Calculated properties

| crystal | space group | system | functional | remark | result |
|---|---|---|---|---|---|
| InNiPtHf | F-43m | - | MS-PBEl | - | density of states N(E) averaged over approximately EF ± 0.2 eV 0.616 states/eV per atom; ⟨vF⟩ 4.619 10⁵ m/s |
| Sr2Sn2Bi | - | (110) film, about 9 Å thick (on the ordered crystal's own axes), with In for the outermost Sn | TM | - | density of states N(E) averaged over approximately EF ± 0.2 eV 0.594 states/eV per atom |
| MnAl6Si2 | P-62m | (10-10) surface, 5.9 Å film | optB86b-vdW | - | density of states N(E) averaged over approximately EF ± 0.2 eV 0.405 states/eV per atom; maximum local spin moment 1.115 μ_B |
| La3Cu2Sn2 | Immm | (100) surface, 10.9 Å film | LDA | - | density of states N(E) averaged over approximately EF ± 0.2 eV 1.284 states/eV per atom; maximum local spin moment 0.000 μ_B |
| VMo2 | I4/mmm | (001) surface, 13.8 Å film | PBEsol | - | density of states N(E) averaged over approximately EF ± 0.2 eV 1.103 states/eV per atom |
| CaPt2AlGe | P4/nmm | (100) surface, 6.1 Å film | HSE06 | doubtful | density of states N(E) averaged over approximately EF ± 0.2 eV 0.305 states/eV per atom |
| Zn₃Au₂Nb (101) surface | P4/mmm | 8.3 Å film | SOGGA | doubtful | density of states N(E) averaged over approximately EF ± 0.2 eV 0.519 states/eV per atom |
| MnAl2 | Fddd | (010) surface, 3.9 Å film | r2SCAN | - | density of states N(E) averaged over approximately EF ± 0.2 eV 0.578 states/eV per atom; degree of spin polarisation around EF -26.96 %; maximum local spin moment 3.864 μ_B |